First-principles data

formula  system  theory  remark  result
clean Ru(0001) surface  reaction MoCl5 → MoCl4* + Cl* at a full inhibitor layer of butanethiol (bound by BuSH → C4H9S* + ½ H2; 5.7 per nm²), 1.57 nm² slab cell, gas phase at 10 Pa  transition-state theory on r2SCAN+rVV10  not checked against measurements; each molecule is taken to wait as the bound ion; from a constrained structure, not a true saddle; the adsorbed precursor is ionized, so this holds only at about one per cell; the inhibitors move aside, over an unknown barrier; the top may be a constrained point on the way into the layer; with estimated vibrations  log10 of the net rate per site in s⁻¹, ignoring competing reactions (250 °C) -6.6; log10 of the net rate per site in s⁻¹, ignoring competing reactions (400 °C) -4.2; log10 of the net rate per site in s⁻¹, ignoring competing reactions (550 °C) -3.9
amorphous InGaZnO4  O atom (bonded to 2 In and 2 Zn; to 2 In and 1 Zn without the defect; 2.55 Å from the defect) at an O vacancy holding two H (charge 0; as two H on metals; the missing O was bonded to 1 Ga and 3 Zn; nearest metals Zn at 1.7 Å, Zn at 1.9 Å, Zn at 2.5 Å, Ga at 3.1 Å and In at 3.4 Å)  r2SCAN  not checked against measurements; a learned potential made the glass; with the core hole its sign may differ  initial-state O 1s binding-energy shift (relative to its element's mean in the defect-free film) 0.24 eV; initial-state O 1s binding-energy shift (relative to the same atom without the defect) -0.13 eV
amorphous In-Ga-Zn oxide (In:Ga:Zn = 3:1:2)  In atom (bonded to 6 O; to 5 O without the defect; 3.40 Å from the defect) at an O vacancy (charge +2; the missing O was bonded to 2 In and 1 Zn; nearest metals Zn at 2.0 Å, In at 2.3 Å, In at 2.6 Å, Ga at 3.2 Å and Zn at 3.3 Å)  LAK on r2SCAN geometries  such values missed their lab check, which had only other elements; a learned potential made the glass  quadrupole coupling C_Q of ¹¹⁵In 91 MHz
tBuOH adsorbed on bare monoclinic HfO2(-111)  undissociated, 0.76 molecules/nm²  RPBE-D3//r2SCAN+rVV10  at best metastable, as a reacted form is lower in r2SCAN+rVV10  adsorption energy (negative if bound) -1.35 eV